When B diffusion along the Σ13 (31-40)[0001] symmetric tilt grain boundary in hcp Ru is calculated with RPBE (remark: the same calculation in r2SCAN missed its lab check), the activation energy Q for diffusion parallel to [0001], incl. any defect formation is 1.08 eV, the activation energy Q for diffusion parallel to [5$\bar{7}$20], incl. any defect formation is 2.18 eV, the activation energy difference relative to bulk diffusion, along the easiest direction is -0.59 eV and the activation energy in the easiest direction minus the bulk value, plus the segregation energy is -2.23 eV.

When the reaction AlH(CH3)Cl* → AlH(CH3)* + Cl* on Al/Cu-terminated θ-CuAl2(101) is calculated with harmonic transition-state theory on rev-vdW-DF2 (remark: this method missed its lab check on barriers), the log10 of the forward rate coefficient in s⁻¹ at 200 °C is 11.4, the log10 of the forward rate coefficient in s⁻¹ at 300 °C is 11.7, the log10 of the forward rate coefficient in s⁻¹ at 400 °C is 11.9, the log10 of the site-normalized backward rate constant in s⁻¹ at unit coverages, 300 °C is 11.4 and the log10 of the fraction of gas-phase collisions with the surface that lead to reaction at 300 °C is 0.0.

We ran r2SCAN ΔSCF on an O atom (neighbours Ga at 1.81 Å (which has 4 O), In at 2.08 Å (5 O), In at 2.15 Å (6 O); 2.93 Å from the defect) at an O vacancy holding one H (charge -1; as H on metal; the missing O was bonded to 1 In, 2 Ga and 1 Zn; nearest metals Zn at 2.1 Å, In at 2.2 Å, Ga at 2.2 Å, Ga at 2.8 Å and Zn at 3.1 Å) in amorphous In-Ga-Zn-O (In:Ga:Zn = 1:4:1) (remark: not checked against measurements; a learned potential made the glass; it may ionize in a larger cell; metals trap two of the electrons, and in HSE06 such forms are almost never as stable as charge +1; without the cell's charged background, about 0.2 eV higher per unit of positive charge) and found that its XPS chemical shift ΔE$_b$ of the O 1s level relative to its mean in the defect-free film is -0.88 eV.

When gaseous B(vinyl)Cl2 (name: dichloro(vinyl)borane) is calculated with binary-encounter-Bethe (BEB) theory on Hartree-Fock orbitals with an ωB97M-V threshold (remark: this method missed its lab check), the σ$_{max}$ (total electron-impact ionization) is 12.2 Å².

We ran rev-vdW-DF2 on the reaction Ni(dmap)2* → Ni(CH3N(CH3)CH2C(CH3)O)(dmap)* + H* on Al/Ni-terminated NiAl(110) precovered with 2.4 CH3 per nm² (1.64 nm² cell, dmap: 1-dimethylamino-2-propoxide) (remark: this method missed its lab check on clean surfaces' barriers; any barrier to entering the layer is left out) and found that its transition-state level on the energy profile, with the gas-phase reactant as zero is -0.59 eV.

When Sb$_\text{i}$ diffusion in Mo$_2$N (dimolybdenum nitride) (#141) is calculated with PBEsol on r2SCAN geometries (remark: not checked against measurements; the host's order may not be its lowest; the perfect host can distort, which makes this less sure), the migration barrier in all three dimensions is 1.79 eV and the solution energy at the highest saddle point, relative to bulk Sb is 9.01 eV.

When NbBr$_5$ + (CH$_3$)$_3$CNH$_2$ → Nb((CH$_3$)$_3$CNH)Br$_4$ + HBr (protonolysis, gas phase) is calculated with r2SCAN-D4//ωB97X-D3(BJ) (remark: the same calculation in ωB97M-V missed its lab check on activation energies), the activation enthalpy ΔH‡ at 298 K for the singlet pathway from isolated reactants is 31.8 kJ/mol.

We ran r2SCAN ΔSCF on HSE06 geometries on a Si atom (bonded to 1 O at 1.65 Å and 3 Si at 2.37 to 2.49 Å; 1.3 Å from the defect's centre; 0.4 Å into the Si from the Si/SiO2 interface at the channel's upper face) at an O vacancy (charge 0; 0.1 Å into the amorphous SiO2 from the Si/SiO2 interface at the channel's upper face) in a stack of film of HfO$_2$ on SiO$_2$-covered Si(001) (remark: atoms' shifts narrowly missed their lab check; one small model of the interface; the frozen core made Si's shifts 12% too large in test molecules) and found that its ΔBE (Si 2p, same atom, with defect minus without) is -0.64 eV.